Calculated properties

Formula; Symmetry; Case; Functional; Remark; Result; measured
(112̄0) rhombohedral ordered Sn₂.₅Ge₀.₅C₂ surface; R3m; 7.5 Å thick; GGA-PBEsol; -; conduction band minimum below the vacuum level 4.17 eV; -
orthorhombic Ba₂Ge; Pnma; Sn atom occupying a Ge lattice site (SnGe), substitution level 1/8; PET-OMat-S+D3(BJ) (machine-learned potential); -; substitution energy -0.31 eV; -
sulvanite copper niobium sulfide; P4̄3m; Ti atom occupying a Nb lattice site (TiNb), substitution level 1/4; GGA-PBEsol; -; substitution energy -0.24 eV; -
monoclinic WMoS₂Se₂; Cm; -; PET-OMAD-S+D3(BJ) (machine-learned potential); -; mean atomic volume 17.6 A^3/atom; -
(010) orthorhombic scandium(III) selenide surface; Pnma; 5.7 Å thick; PW91; -; conduction band minimum below the vacuum level 4.48 eV; -
(001) monoclinic NiAu surface; C2/m; 8.6 Å thick; vdW-DF-C09; -; net magnetic moment μ 0.22 μ_B/atom; -
zinc-blende aluminum nitride; -; Cd atom occupying an Al lattice site (CdAl), substitution level 1/16; r²SCAN; -; "net μ_spin per cell 1 μB; largest local spin magnetic moment μ_spin 0.133 μB"; -
zinc-blende BP; F-43m; (110) surface, 9.6 Å film; HSE; -; calculated Eg 1.31 eV; bulk BP (adamantine, F-43m): band gap 2.0 eV (300 K)
monoclinic ZrO2; P21/c; neutral Zr vacancy, 24-atom cell; DFT-LDA; -; "net μ_spin per cell 4 μB; largest local spin magnetic moment μ_spin 0.459 μB"; -
rhombohedral Mg₂AuZnSn₂; R3m; Pb atom occupying a Mg lattice site (PbMg) (4-fold site), substitution level 1/8; GGA-PBE; -; average DOS within approximately ±0.4 eV of the Fermi level 0.287 states/eV per atom; -
trigonal MgCdZn₂S₄; P3m1; -; revPBE; -; calculated Eg 1.83 eV; -
tetragonal Y₂InCu; P4/mmm; -; SevenNet-l3i5 (machine-learned potential); -; "G_VRH 22.20 GPa; E_VRH 59.78 GPa; mixing energy relative to YCu and YIn in the Pm3̄m structure 41.85 meV atom⁻¹; ν (Hill average) 0.346; longitudinal acoustic velocity (polycrystalline average) 3.953 km s⁻¹; S-wave velocity of the polycrystalline material 1.918 km s⁻¹"; -
(001) orthorhombic indium(I) iodide surface; Cmcm; 14.1 Å thick; BLYP; -; E_vac − E_VBM 4.92 eV; -
orthorhombic InGa₅Al₂P₆Sb₂; Fmm2; -; r²SCAN; -; "D_calc 4.293 g/cm³; mean nearest-neighbour (NN) spacing 2.426 Å; unit cell dimension a 8.040 Å; cell length b 8.042 Å; lattice parameter c 22.66 Å; mean nearest-neighbour (NN) distance of gallium for a coordination number of 4 2.473 Å"; -
trigonal Cd₆SSe₄Te; P3m1; neutral vacant Cd site (VCd) (site 6 of 6), 36 atoms per supercell; GGA-PBE; doubtful: the moment doesn't fit the electron count, so bands are partly filled on this k-mesh; "net μ_spin per cell 1.111 μB; largest local spin magnetic moment μ_spin 0.162 μB"; -
(010) orthorhombic Fe₂CoPt surface; Immm; 8.5 Å thick; r²SCAN; doubtful: it includes the strain energy of another functional's geometry; surface energy per unit area 2.15 J/m2; -
NiFe; -; (110) film, around 10 angstroms thick, outermost iron swapped out for manganese; GGA-PBEsol; -; "mean nearest-neighbour (NN) spacing 2.450 Å; vertical height h between the lowest and highest atoms 9.095 Å; distance from a substituted site to the nearest host atom in the film 2.495 Å"; -
ordered W₀.₅Mo₀.₅O₂; -; sheet; GGA-PBEsol; -; E_vac − E_VBM 6.48 eV; -
Co3NiSi8; Pm-3m; -; GGA-PBEsol; -; calculated Eg 0.00 eV; -
SrLiAl; P63/mmc; -; GGA-PBEsol; -; "D_calc 2.434 g/cm³; mean nearest-neighbour (NN) spacing 3.045 Å; unit cell dimension a 5.074 Å; lattice parameter c 14.88 Å; mean nearest-neighbour (NN) distance of aluminum for a coordination number of 3 2.887 Å"; -
(100) monoclinic NbAsP surface; C2/m; 12.1 Å thick; GGA-PBEsol; -; work function φ 4.81 eV; -
orthorhombic CoNiCu; Imm2; -; PET-OMat-S (machine-learned potential); without LO-TO splitting; top zone-centre optical mode 257 1/cm; -
orthorhombic ordered Cd₀.₅Zn₀.₅O; Pmn2₁; In atom occupying a Cd lattice site (InCd), In doping level: 12.5%; GGA-PBEsol; -; "unit cell dimension a 3.395 Å; cell length b 6.066 Å; lattice parameter c 5.311 Å; mean dopant–neighbour distance over the 4 closest atoms 2.095 Å; relative variation of the volume per atom 0.070 %"; -
Hf2Zr2Nb2C3N3; Pm; -; GGA-PBE; -; mean atomic volume 12.0 A^3/atom; -